Simulation summary

1. MnFe3 (space group I4/mmm, No. 139): r2SCAN Re ε_r at 633 nm wavelength -0.31, imaginary permittivity ε″ at 633 nm 13
2. La2CoAgIn (space group P4/mmm): r2SCAN Re ε_r at 633 nm wavelength -4.6, imaginary permittivity ε″ at 633 nm 14
3. NaBiSn2S4 (space group Fmm2, No. 42): r2SCAN Re ε_r at 633 nm wavelength 15, imaginary permittivity ε″ at 633 nm 12
4. Sr2Ir2Ge2B (space group C2/m, No. 12): r2SCAN Re ε_r at 633 nm wavelength 4.0, imaginary permittivity ε″ at 633 nm 10
5. LaCu4Ag8 (space group I4/mmm, No. 139): r2SCAN Re ε_r at 633 nm wavelength -13, imaginary permittivity ε″ at 633 nm 8.8
6. CsBa2SnS4 (space group Cmcm): r²SCAN+rVV10 Re ε_r at 633 nm wavelength 4.0, imaginary permittivity ε″ at 633 nm 0.22
7. Hf2IrGe (space group P21/m, No. 11): r2SCAN Re ε_r at 633 nm wavelength 3.7, imaginary permittivity ε″ at 633 nm 18
8. CaPd2SbH (space group Cmcm, No. 63): r2SCAN Re ε_r at 633 nm wavelength 2.3, imaginary permittivity ε″ at 633 nm 8.5
9. BaPd4P2 (space group Cmmm, No. 65): r2SCAN Re ε_r at 633 nm wavelength 0.11, imaginary permittivity ε″ at 633 nm 12
10. La2Ni4ZnSn3 (space group P-4m2, No. 115): r2SCAN Re ε_r at 633 nm wavelength -3.0, imaginary permittivity ε″ at 633 nm 13
11. BaPt2SnSb (space group P21/m): r2SCAN Re ε_r at 633 nm wavelength -7.5, imaginary permittivity ε″ at 633 nm 14
12. Ni6RhPd (space group P4/mmm, No. 123): r2SCAN Re ε_r at 633 nm wavelength -16, imaginary permittivity ε″ at 633 nm 26
13. Sr2PdAlO6 (space group I4/m, No. 87): r2SCAN Re ε_r at 633 nm wavelength 6.5, imaginary permittivity ε″ at 633 nm 1.3
14. SrPd2Ge (space group Pnma): r2SCAN Re ε_r at 633 nm wavelength 4.2, imaginary permittivity ε″ at 633 nm 15
15. Cr3Fe (space group Cmmm, No. 65): r2SCAN Re ε_r at 633 nm wavelength 14, imaginary permittivity ε″ at 633 nm 23
16. Ir4SiP (space group P4/mmm, No. 123): r2SCAN Re ε_r at 633 nm wavelength -7.5, imaginary permittivity ε″ at 633 nm 4.4
17. BaAu2Al3 (space group Cmcm, No. 63): r2SCAN Re ε_r at 633 nm wavelength -1.8, imaginary permittivity ε″ at 633 nm 29
18. BaPd2Zn5 (space group Immm, No. 71): r2SCAN Re ε_r at 633 nm wavelength -20, imaginary permittivity ε″ at 633 nm 12
19. HfCo2Ni (space group P4/mmm, No. 123): r2SCAN Re ε_r at 633 nm wavelength 16, imaginary permittivity ε″ at 633 nm 35
20. CaMg3Au (space group P21/m, No. 11): r2SCAN Re ε_r at 633 nm wavelength -15, imaginary permittivity ε″ at 633 nm 13
21. YZr3Ir2 (space group Pmc21, No. 26): r2SCAN Re ε_r at 633 nm wavelength 5.2, imaginary permittivity ε″ at 633 nm 19
22. Y3Pd4Al2 (space group C2/m): r2SCAN Re ε_r at 633 nm wavelength -6.7, imaginary permittivity ε″ at 633 nm 11
23. ZrPtZn2 (space group Cmcm): r2SCAN Re ε_r at 633 nm wavelength -1.5, imaginary permittivity ε″ at 633 nm 19
24. CaYRh2In4 (space group Amm2): r2SCAN Re ε_r at 633 nm wavelength -1.3, imaginary permittivity ε″ at 633 nm 14